Computed values

[scalar-relativistic LDA] isolated neutral Cs–Os atom pair, most stable electronic state found, E = 0 for the dissociated atoms (remark: not checked against measurements): interaction energy (0.9 Å apart) = 513.3 eV, interaction energy (1 Å apart) = 323.4 eV, interaction energy (1.1 Å apart) = 205.3 eV